non-crystalline TeO₂, reaction Te-O + H2O → Te-OH + H-O of one molecule with one Te-O bond, pre-reaction complex at one 2.11 Å bond chosen for a low-energy transition state, attacked Te bonded to 4 O, leaving O bonded to 2 Te, Te–O–Te angle 125° | r²SCAN+rVV10 (remark: a learned potential made the glass) | net atomic charge on the attacked Te (Bader) 2.36 e | net Bader charge on the departing O -1.20 e | partial charge (Bader) on the molecule's O -1.31 e | net Bader charge on the transferring H 0.67 e